Computed values

An Al atom (bonded to 3 H and N, and to O of the surface) of intact adsorbed AlH3(NEtMe2) on hydroxylated α-Al2O3(0001) surface with 15.3 bridging OH groups per nm² (coverage 0.73 per nm²) was studied in r2SCAN ΔSCF on r2SCAN+rVV10 geometries (remark: not checked against measurements), where its core-level Al 2p3/2 binding-energy shift (relative to Al bonded to 3 H and N in gaseous AlH3(NEtMe2)) equals -1.05 eV, its initial-state part of the Al 2p3/2 shift (relative to Al bonded to 3 H and N in gaseous AlH3(NEtMe2)) equals 0.07 eV and its final-state (screening) part of the Al 2p3/2 shift (relative to Al bonded to 3 H and N in gaseous AlH3(NEtMe2)) equals -1.12 eV.

A surface Al atom (bonded to F and 3 N; 1.7 Å below the adsorbate-free surface's top heavy atom; one of 2 alike) beside reacted GaMe3 (split into C2H6Ga (on Al and F) and CH3 (on Al)) on AlN(0001) surface with three F atoms per four surface Al atoms (coverage 1.00 per nm²) was studied in r2SCAN ΔSCF on r2SCAN+rVV10 geometries (remark: its lab check passed, but had no case like this; the slab has an unscreened polarization field; the slab's own field lowers the top's lines by roughly 0.55 eV against the substrate's; other products may be lower), where its XPS chemical shift of Al 2p3/2 from the substrate component equals -0.52 eV and its initial-state contribution to the Al 2p3/2 core-level shift relative to the substrate peak equals -0.94 eV.